HSE predicts that tetragonal Hf8Ru3Au (space group P4/mmm) has an elastic tensor component C44 of 87.04 GPa, a νH of 0.265, an isotropic aggregate VP of 4.347 km/s, an aggregate shear-wave velocity VS of 2.459 km/s and a Debye temperature (elastic) of 304.7 K.
GGA-PBEsol gives fcc iridium an elastic tensor component C44 of 283.7 GPa, a νH of 0.241, an isotropic aggregate VP of 5.617 km/s, an aggregate shear-wave velocity VS of 3.281 km/s and a Debye temperature (elastic) of 448.5 K. Experimentally, it has a C44 of 256 GPa (fcc, 298 K), a Poisson's ratio of 0.26, a longitudinal speed of sound of 5.38 km/s (298 K), a transverse speed of sound of 3050 m/s, or 3.05 km/s (fcc) and a Debye temperature of 420 K (low-temperature value).
r²SCAN predicts that Li2PtAl (space group F-43m) has an elastic tensor component C44 of 64.11 GPa, a νH of 0.302, an isotropic aggregate VP of 4.491 km/s, an aggregate shear-wave velocity VS of 2.390 km/s and a Debye temperature (elastic) of 332.2 K.
GGA-PBEsol predicts that tetragonal Ba2VInAl2S8 (space group P-42m) (constrained to the Sr2VInAl2S8 lattice) has an elastic tensor component C44 of 9.42 GPa, a maximum local spin moment of 1.677 μB, a νH of 0.346, an isotropic aggregate VP of 4.358 km/s, an aggregate shear-wave velocity VS of 2.116 km/s and a Debye temperature (elastic) of 246.1 K.
MACE-MPA-0 (machine-learned potential) predicts that trigonal CaBi2O6 (space group P-31m) has an elastic tensor component C44 of 32.35 GPa, a νH of 0.306, an isotropic aggregate VP of 4.393 km/s, an aggregate shear-wave velocity VS of 2.321 km/s and a Debye temperature (elastic) of 310.5 K.
PET-OMat-S (machine-learned potential) gives Hf2Co3NiSi4 (space group P-4m2) an elastic tensor component C44 of 99.01 GPa, a νH of 0.289, an isotropic aggregate VP of 5.872 km/s, an aggregate shear-wave velocity VS of 3.201 km/s and a Debye temperature (elastic) of 447.5 K.
GGA-PBEsol gives Ga2AlAs2Sb (space group P3m1) an elastic tensor component C44 of 28.28 GPa, a νH of 0.272, a Vickers hardness (empirical model) of 5.104 GPa, an isotropic aggregate VP of 4.707 km/s, an aggregate shear-wave velocity VS of 2.635 km/s and a Debye temperature (elastic) of 299.0 K.
PET-OMAD-S (machine-learned potential) gives TaW5Mo4 (space group P4/mmm) an elastic tensor component C44 of 96.58 GPa, a νH of 0.330, an isotropic aggregate VP of 5.095 km/s, an aggregate shear-wave velocity VS of 2.565 km/s and a Debye temperature (elastic) of 341.9 K.
MACE-MPA-0 (machine-learned potential) gives tetragonal Y4HfAu5 (space group P4/mmm) an elastic tensor component C44 of 34.75 GPa, a νH of 0.334, an isotropic aggregate VP of 3.470 km/s, an aggregate shear-wave velocity VS of 1.732 km/s and a Debye temperature (elastic) of 204.1 K.
MACE-MPA-0 (machine-learned potential) gives YZr2Au4Zn (space group R-3m) an elastic tensor component C44 of 24.20 GPa, a νH of 0.297, an isotropic aggregate VP of 3.143 km/s, an aggregate shear-wave velocity VS of 1.689 km/s and a Debye temperature (elastic) of 202.2 K.
MACE-MPA-0 (machine-learned potential) gives trigonal Ni2AgCuIn2 (space group P3m1) an elastic tensor component C44 of 22.05 GPa, a νH of 0.421, an isotropic aggregate VP of 3.844 km/s, an aggregate shear-wave velocity VS of 1.422 km/s and a Debye temperature (elastic) of 192.3 K.
PET-OMat-S (machine-learned potential) gives PdHgIn4 (space group P4/mmm) an elastic tensor component C44 of 13.57 GPa, a νH of 0.362, an isotropic aggregate VP of 2.722 km/s, an aggregate shear-wave velocity VS of 1.265 km/s and a Debye temperature (elastic) of 143.4 K.
MACE-MPA-0 (machine-learned potential) predicts that tetragonal LiAgIn2Se4 (space group I-4) has an elastic tensor component C44 of 19.28 GPa, a νH of 0.330, an isotropic aggregate VP of 3.219 km/s, an aggregate shear-wave velocity VS of 1.622 km/s and a Debye temperature (elastic) of 178.4 K.
PET-OMat-S (machine-learned potential) predicts that Mo2FeGaN (space group P4/mmm) has an elastic tensor component C44 of 95.03 GPa, a νH of 0.292, an isotropic aggregate VP of 6.343 km/s, an aggregate shear-wave velocity VS of 3.438 km/s and a Debye temperature (elastic) of 488.4 K.
r²SCAN predicts that cubic Cu3Ga (space group Pm-3m) has an elastic tensor component C44 of 82.83 GPa, a νH of 0.354, an isotropic aggregate VP of 4.888 km/s, an aggregate shear-wave velocity VS of 2.323 km/s and a Debye temperature (elastic) of 338.5 K.
PET-OMat-S (machine-learned potential) gives tetragonal ScNbMnFe (space group P4_2/mmc) an elastic tensor component C44 of 46.13 GPa, a νH of 0.326, an isotropic aggregate VP of 5.798 km/s, an aggregate shear-wave velocity VS of 2.945 km/s and a Debye temperature (elastic) of 401.4 K.
PET-OMat-S (machine-learned potential) predicts that LaPtGaN (space group P4/nmm) has an elastic tensor component C44 of 61.97 GPa, a νH of 0.320, an isotropic aggregate VP of 4.381 km/s, an aggregate shear-wave velocity VS of 2.252 km/s and a Debye temperature (elastic) of 286.8 K.
MACE-MPA-0 (machine-learned potential) gives tetragonal Zr4Mn2Ir4NiPtAl4 (space group I-42m) an elastic tensor component C44 of 86.16 GPa, a νH of 0.388, an isotropic aggregate VP of 4.602 km/s, an aggregate shear-wave velocity VS of 1.970 km/s and a Debye temperature (elastic) of 264.1 K.
MACE-MPA-0 (machine-learned potential) gives trigonal YLuSc2O6 (space group P-3m1) an elastic tensor component C44 of 80.61 GPa, a νH of 0.305, an isotropic aggregate VP of 6.478 km/s, an aggregate shear-wave velocity VS of 3.429 km/s and a Debye temperature (elastic) of 479.1 K.
GGA-PBEsol gives trigonal InGaAlAs3 (space group P3m1) an elastic tensor component C44 of 30.06 GPa, a νH of 0.273, a Vickers hardness (empirical model) of 5.190 GPa, an isotropic aggregate VP of 4.733 km/s, an aggregate shear-wave velocity VS of 2.644 km/s and a Debye temperature (elastic) of 301.5 K.
MACE-MPA-0 (machine-learned potential) gives ScPbIO6 (space group P312) an elastic tensor component C44 of 34.29 GPa, a νH of 0.302, an isotropic aggregate VP of 4.842 km/s, an aggregate shear-wave velocity VS of 2.579 km/s and a Debye temperature (elastic) of 344.8 K.
MACE-MPA-0 (machine-learned potential) predicts that tetragonal Hf5Fe4Ga (space group P4/mmm) has an elastic tensor component C44 of 60.13 GPa, a νH of 0.304, an isotropic aggregate VP of 4.119 km/s, an aggregate shear-wave velocity VS of 2.186 km/s and a Debye temperature (elastic) of 288.3 K.
BEEF-vdW gives rhombohedral Mg2ScN (space group R-3m) an elastic tensor component C44 of 16.60 GPa, a νH of 0.304, an isotropic aggregate VP of 6.226 km/s, an aggregate shear-wave velocity VS of 3.301 km/s and a Debye temperature (elastic) of 421.2 K.
PET-OMat-S (machine-learned potential) predicts that hexagonal HfTaSi (space group P-62m) has an elastic tensor component C44 of 101.8 GPa, a νH of 0.293, an isotropic aggregate VP of 4.793 km/s, an aggregate shear-wave velocity VS of 2.592 km/s and a Debye temperature (elastic) of 330.6 K.
r²SCAN gives Hf4Ru5Li (space group P4/mmm) an elastic tensor component C44 of 45.26 GPa, a νH of 0.315, an isotropic aggregate VP of 4.654 km/s, an aggregate shear-wave velocity VS of 2.418 km/s and a Debye temperature (elastic) of 319.5 K.
HSE predicts that cubic Mo2CrMn (space group Fm-3m) has an elastic tensor component C44 of 130.7 GPa, a νH of 0.293, an isotropic aggregate VP of 7.055 km/s, an aggregate shear-wave velocity VS of 3.817 km/s and a Debye temperature (elastic) of 536.9 K.
PET-MAD-S 1.6 (machine-learned potential) gives rhombohedral GaAl6N4As3 (space group R3m) an elastic tensor component C44 of 49.99 GPa, a νH of 0.286, a Vickers hardness (empirical model) of 8.626 GPa, an isotropic aggregate VP of 6.873 km/s, an aggregate shear-wave velocity VS of 3.760 km/s and a Debye temperature (elastic) of 505.7 K.
PET-MAD-S 1.6+D3(BJ) (machine-learned potential) gives beta-indium(II) selenide (space group P6_3/mmc) (initial space group P63/mmc) an elastic tensor component C44 of 8.49 GPa and a νH of 0.278.
PET-OMAD-S (machine-learned potential) predicts that rhombohedral K2CdSnCl6 (space group R3) has an elastic tensor component C44 of 9.49 GPa, a νH of 0.371, an isotropic aggregate VP of 3.533 km/s, an aggregate shear-wave velocity VS of 1.602 km/s and a Debye temperature (elastic) of 175.1 K.
r²SCAN+D3(BJ) predicts that TiPt2S3Se3 (space group P3m1) (on the lattice of HfPt2S3Se3) has an elastic tensor component C44 of 17.05 GPa and a νH of 0.194.
PET-OMat-S (machine-learned potential) predicts that Lu2GeTe (space group I-42d) has an elastic tensor component C44 of 3.32 GPa and a νH of 0.457.
PET-OMat-S (machine-learned potential) gives tetragonal Hf8NiAg3 (space group P4/mmm) an elastic tensor component C44 of 62.12 GPa, a νH of 0.308, an isotropic aggregate VP of 3.799 km/s, an aggregate shear-wave velocity VS of 2.001 km/s and a Debye temperature (elastic) of 245.2 K.